Task: estimate the r2SCAN meta-GGA result for a (3 1 1)-oriented surface of blue gold (AuIn2) (t_film = 11.8 Å).
Answer: γ_surf 0.81 J/m²

Task: estimate the r2SCAN meta-GGA result for the (100) surface of Fe3Ni2 (Pmna) (8.0 Å film).
Answer: net magnetization 2.00 Bohr magnetons per atom

Task: estimate the GGA-PBEsol result for TaMnNi5Rh (Pmmm, #47).
Answer: net magnetization 0.51 Bohr magnetons per atom

Q: What does rev-vdW-DF2 give for palladium on the molybdenum site in γ-MoC (1/18 substitution) (remark: doubtful: it includes the strain energy of another functional's geometry)?
A: The substitutional energy is 3.30 eV.

Task: estimate the PBEsol+DMFT result for Bi substituting for Co (site 1 of 2) in LiCoSO4F (P-1) (1 in 4).
Answer: max. long-lived d moment (PM state) 2.931 μB and largest instantaneous d-shell magnetic moment 2.944 μB

Q: What does BEEF-vdW give for a (0 1 0)-oriented surface of KMnF4 (P21/c, #14) (t_film = 11.5 Å)?
A: The ionization potential is 5.65 eV.

Q: What does HSE06 hybrid DFT give for the (110) surface of MgPtPdGe (F-43m) (4.4 Å film)?
A: The calculated energy gap is 0.00 eV.

Task: estimate the r2SCAN meta-GGA result for yttrium on the calcium site in CaCo4P2 (P42/mnm, #136) (1/4 substitution).
Answer: lattice constant a 7.029 Å, unit-cell edge length c 3.475 Å, mean dopant-site bond length (CN = 20) 3.023 Å and change in cell volume per atom 0.068 %

Q: What does HSE06 hybrid DFT give for ordered CuIn0.5Al0.5Te2 (I-42m, #121)?
A: The calculated largest spacing between adjacent energy levels near the Fermi level is 1.169 eV and the calculated E_LUMO − E_HOMO is 1.169 eV.

Task: estimate the HSE06+D3(BJ) result for AuN2Te (P-1, #2) (remark: doubtful).
Answer: electron band mass 0.70 m_0

Q: What does HSE06 hybrid DFT give for HfNbAg (P4/nmm, #129)?
A: The calculated energy gap is 0.00 eV.

Q: What does r2SCAN+rVV10 give for Sn2S3 (R-3, #148)?
A: The electron band mass is 0.70 m_0.